Simulation summary

Calculations on CCdN2 (R-3m, No. 166) (-1.5% equibiaxial strain in (11-20)) with PBEsol yield a lowest optical phonon frequency at Γ (imaginary shown as negative) of 199.5 1/cm, a mean κ_lat (T = 300 K) of 7.018 W/(m·K), an in-plane (⊥ c) lattice thermal conductivity at 300 K of 6.154 W/(m·K), a phonon thermal conductivity along the c-axis at 300 K of 8.744 W/(m·K) and an average lattice thermal conductivity of the isotopically pure crystal at 300 K of 7.077 W/(m·K).

With rVV10, we obtain for GeSe2 (R-3m, No. 166) (fixed HfSe2 cell) a mean nearest-neighbour (NN) spacing of 2.670 Å and an avg. NN distance at the Ge site (6 neighbors) of 2.670 Å.

Calculations on scandium indium carbide (Sc2InC) (R-3m, No. 166) with TM yield a cell volume per atom of 18.2 Å³/atom.

Calculations on LuTi2Al3Ga (Fmm2) with r2SCAN yield a mean interatomic distance between aluminum and its 9 nearest neighbouring atoms of 2.799 Å.

Calculations on rubidium potassium sodium sulfide (RbK3Na4S4) (I4mm, No. 107) with r2SCAN (remark: doubtful) yield a hole eff. mass (directional harmonic avg.) of 1.567 m_0.

With PET-OMAD-S (machine-learned potential), we obtain for scandium indium sulfide (ScInS2) (P63/mmc, No. 194) a G_Hill of 30.62 GPa, a Young's modulus (Voigt–Reuss–Hill average) of 76.94 GPa, an elastic stiffness constant C11 of 90.21 GPa, an elastic stiffness constant C12 of 28.24 GPa, an elastic stiffness constant C13 of 32.05 GPa and an elastic stiffness constant C33 of 111.3 GPa.

Calculations on the Ta-Cu compound Ta3Cu2 (I4/mmm, No. 139) with HSEsol yield a computed E_g of 0.00 eV.

Calculations on YScAuAg (P4mm) with r2SCAN yield a computed E_g of 0.00 eV.

With OFR2, we obtain for Ba2MgH6 (P-3m1) a formation enthalpy of -0.55 eV atom⁻¹.

Calculations on Cd4GeS5 (I4/mmm, No. 139) (fixed Cd4SnS5 cell) with r2SCAN yield a mean nearest-neighbour (NN) spacing of 2.743 Å and an avg. NN distance at the Ge site (6 neighbors) of 2.762 Å.

With PET-MAD-S 1.6+D3(BJ) (machine-learned potential), we obtain for aluminum telluride (AlTe) (P-3m1, No. 164) a cell volume per atom of 31.0 Å³/atom.

With WC, we obtain for the Cs-In compound CsIn2 (Imma, No. 74) a computed E_g of 0.00 eV.